compound	symmetry	system	theory	result
CsKGaCl5	Imm2, no. 44	-	BLYP	maximum phonon frequency at Γ (simulation cell) 315.5 cm-1
Cs4RbCuO2Se	P4/mmm	-	DFT-r2SCAN	conduction-band effective mass 0.54 m_e
SrLa2SnO6	R-3, no. 148	-	WC	atomic volume 15.7 Å3/atom
LaY2NC2	P-3m1, no. 164	ε_biax = +2% in the (0001) plane	DFT-HSE06	density of states within about 0.2 eV of the Fermi energy 0.791 states/eV per atom; strain energy per atom 10.35 meV/atom; half-trace of the in-plane stress tensor (compression negative) 4.609 GPa